the transfer of one nitrogen atom from N2O* to the surface, leaving NO*, on Ru(0001) initially covered with 1.9 EtCp groups/nm² (supercell area of 1.59 nm²) was studied in rev-vdW-DF2 (remark: this method missed its lab check on clean surfaces' barriers; the clean surface's value is doubtful; the clean surface's cell may differ in width), where its change in transition-state energy from the clean surface, with both energies relative to the gas equals -0.26 eV.